Simulation summary

With GGA-PBE, we obtain for a B2 CoFe(110) slab in Pm-3m, cubic (10.0 Å slab) a mean nearest-neighbor separation of 2.432 Å, a slab thickness d between the centres of the outermost atoms of 8.118 Å and a minimum atomic pair distance r$_{min}$ of 2.375 Å.